Simulation summary

[r2SCAN+D3(BJ)] ordered Mg0.25Cd0.25Zn0.5Se in #160: formation energy from the elements = -0.9 eV atom⁻¹
[rev-vdW-DF2] YSc2N in R-3m: formation energy from the elements = -1.0 eV atom⁻¹
[TPSS] TaReSi in P-62m: formation energy from the elements = -0.5 eV atom⁻¹
[PET-MAD-S 1.6 (machine-learned potential)] KAlS2 in #119: formation energy from the elements = -1.5 eV atom⁻¹
[PET-OMat-S (machine-learned potential)] ordered AgNiAs0.5P0.5 in #99: formation energy from the elements = -0.1 eV atom⁻¹
[SCAN] NiAlP in #216: formation energy from the elements = -0.6 eV atom⁻¹
[HSE06] MgCuAl in #63 (remark: doubtful: it includes the strain energy of another functional's geometry): formation energy from the elements = -0.2 eV atom⁻¹
[PET-MAD-S 1.6 (machine-learned potential)] zinc selenide in #136: formation energy from the elements = -0.8 eV atom⁻¹; vs expt.: ZnSe (α, F-43m): formation enthalpy -157.8 kJ/mol (298.15 K, second-law evaluation, uncertainty 13, torsion-effusion vapour pressure)
[LDA] K2ZnZrS4 in #10: formation energy from the elements = -1.4 eV atom⁻¹
[r2SCAN] Ba4Tl3InAs4 in Cm: formation energy from the elements = -0.9 eV atom⁻¹
[HSE06] Pd2Cu3In in #189 (remark: doubtful: it includes the strain energy of another functional's geometry): formation energy from the elements = -0.3 eV atom⁻¹
[PBEsol] Ag3Ge in #221: formation energy from the elements = 0.1 eV atom⁻¹
[r2SCAN] Sr2ZnGe3 in #8 (remark: doubtful: it relaxed to a cell whose proportions differ from the given one's by over 8%): formation energy from the elements = -0.5 eV atom⁻¹
[r2SCAN] HfMn4Zn in #216 (remark: doubtful: a missing or small moment may come from starting with too little spin, or none): formation energy from the elements = 0.2 eV atom⁻¹
[r2SCAN+rVV10] CdHg2MnS4 in #8 (remark: not the ground state; doubtful: it includes the strain energy of another functional's geometry): formation energy from the elements = -0.6 eV atom⁻¹
[PBEsol] ordered Sn0.25Si0.75O2 in #81: formation energy from the elements = -2.4 eV atom⁻¹
[HSE06] Hf2CoPtGe2 in #156: formation energy from the elements = -0.7 eV atom⁻¹
[vdW-DF-C09] Mo2OF8 in C2/m (remark: doubtful: the cells may be in different spin or electronic states, so their differences needn't come from the stated change): formation energy from the elements = -2.6 eV atom⁻¹
[HSE06] RuPt2Zn in #119: formation energy from the elements = -0.2 eV atom⁻¹
[PBEsol] SrBi2Se6 in #162: formation energy from the elements = -0.4 eV atom⁻¹
[SevenNet-l3i5 (machine-learned potential)] BaLiCu2 in #160: formation energy from the elements = -0.1 eV atom⁻¹
[vdW-DF3-opt1] TeAsI in #156: formation energy from the elements = -0.3 eV atom⁻¹
[MACE-MPA-0 (machine-learned potential)] K5AgO2Te in #123: formation energy from the elements = -1.1 eV atom⁻¹
[PET-OMAD-S+D3(BJ) (machine-learned potential)] Cs2RbIrH6 in #225: formation energy from the elements = -0.4 eV atom⁻¹